{"compound": "Mg3F2Br4", "space_group": "I4/mmm", "method": "GGA-PBEsol", "cell parameter a [angstrom]": 7.715, "cell parameter along the c axis [angstrom]": 7.560}
{"compound": "TiZrCN", "space_group": "P4mm", "method": "r²SCAN", "DOS within ~0.4 eV of E_F [states/eV per atom]": 0.240}
{"compound": "Zn6MoWN8", "space_group": "Pm", "method": "rev-vdW-DF2", "hole effective mass m_h* harmonically averaged over directions [m_e]": 1.452, "energy relative to the composition-weighted average of Zn3MoN4 and Zn3WN4 in their Pmn21 forms [meV atom⁻¹]": 0.099}
{"compound": "Bi2TaSbO8", "space_group": "Immm", "method": "MACE-MPA-0 (machine-learned potential)", "Voigt–Reuss–Hill shear modulus [GPa]": 59.82, "Young's modulus (Voigt–Reuss–Hill average) [GPa]": 158.3, "highest Γ-point phonon frequency of the simulation cell [1/cm]": 719.9, "ν (Hill average)": 0.323, "polycrystalline longitudinal sound velocity [km/s]": 5.349, "shear sound speed (polycrystalline) [km/s]": 2.734}
{"compound": "Mg2PtAg", "space_group": "P4/mmm", "method": "GGA-PBE", "DOS within ~0.2 eV of E_F [states/eV per atom]": 0.359, "mean magnitude of the group velocity on the Fermi surface [10⁵ m/s]": 7.764}
{"compound": "zincblende Si0.5Ge0.5 (110) surface", "system": "H-terminated 5.9 Å slab", "method": "rSCAN", "ionization potential [eV]": 4.90}
{"compound": "Fe3Co4Ni5", "space_group": "Pmm2", "system": "Au_Co center (site 1 of 4), 25% Au substitution", "method": "PW91", "DOS within ~0.4 eV of E_F [states/eV per atom]": 0.818, "near-E_F spin polarization [%]": -50.53, "total spin magnetic moment of the cell [Bohr magnetons]": 16.03, "largest atomic spin magnetic moment [Bohr magnetons]": 2.876}
{"compound": "rhombohedral indium(II) selenide", "system": "two-dimensional crystal, number of layers: 1", "method": "DFT-LDA", "formation energy [eV per atom]": -0.46}